First-principles data

monoclinic PtCuO2 (P2/m) by vdW-DF2 → V/N 13.3 Å³/atom
cubic RbKHgTe (F-43m) by r²SCAN → lowest Γ-point phonon frequency excluding acoustic modes (imaginary reported as negative) 37.63 cm⁻¹